Task: estimate the DFT (r2SCAN) result for a (101) slab of Nd4Si2O7Te2Se (space group I41/amd, #141) (alternative termination).
Answer: γ_surf 0.83 J m-2

Task: estimate the r²SCAN+rVV10 result for Ba7AgGa5Se15 (space group P31c, #159).
Answer: mean atomic volume 29.0 Å³ per atom

Task: estimate the DD-r²SCANH with spin-orbit coupling result for SrPb2TeSe2 (space group P-3m1, #164).
Answer: DD-r²SCANH direct–fundamental gap difference Eg,dir − Eg 0.00 eV

Task: estimate the r²SCANh result for Sr3WO6 (space group R-3) (remark: without LO-TO splitting).
Answer: highest optical phonon frequency at Γ 802 1/cm